Calculated properties

An N atom (bonded to 2 C and Hf; one of 3 alike) of intact adsorbed Hf(NMe2)4 on aminated m-HfO₂(001) (3.8 μ-NH₂ nm⁻², 3.8 μ-OH nm⁻²) (0.95 nm⁻² coverage) was studied in r²SCAN ΔSCF on r²SCAN+rVV10 geometries (remark: not checked against measurements; the surface is metastable, as it has a lower form; at best metastable, as a reacted form is lower), where its ΔE_B(N 1s) vs. N bonded to 2 C and 1 Hf in Hf(NMe2)4(g) equals -1.06 eV, its N 1s binding-energy shift excluding final-state relaxation (reference: N bonded to 2 C and Hf in the gas-phase Hf(NMe2)4 precursor) equals -0.13 eV and its N 1s BE shift, final-state part (ref. N bonded to 2 C and Hf in TDMAH gas) equals -0.93 eV.
An N atom (in C12H31GaN3; bonded to 2 C and Ga; accepting an H bond from O) of reacted Ga(NEt2)3 (turned into C12H31GaN3 (with H from the slab, on O)) on α-cristobalite SiO2(101) with 4.9 single silanols per nm² (coverage 0.61 per nm²) was studied in HSE06 ΔSCF on r²SCAN+rVV10 geometries (remark: not checked against measurements; other products may be lower), where its core-level N 1s binding-energy shift (relative to N bonded to 2 C and Ga in gaseous Ga(NEt2)3) equals 0.55 eV.